Calculated properties

r2SCAN+rVV10 gives a vacuum-separated Hf₀.₅Zr₀.₅O₂ (011) slab containing 8 cation layers and constructed from the monoclinic structure (space group P21/c) (Hf and Zr in alternate planes, with 1 × (O added as a peroxide) on each face per 38 Å² cell) (remark: not checked against measurements) a change from the bulk in the spacing between cation layers 1 and 2 (counted from the face with the higher vacuum level) of -12.9 %, a change from the bulk in the spacing between cation layers 2 and 3 (counted from the face with the higher vacuum level) of 3.9 %, a change from the bulk in the spacing between cation layers 3 and 4 (counted from the face with the higher vacuum level) of -1.5 %, a change from the bulk in the spacing between cation layers 4 and 5 (counted from the face with the higher vacuum level) of 0.7 %, a change from the bulk in the spacing between cation layers 5 and 6 (counted from the face with the higher vacuum level) of -1.3 % and a change from the bulk in the spacing between cation layers 6 and 7 (counted from the face with the higher vacuum level) of 2.8 %.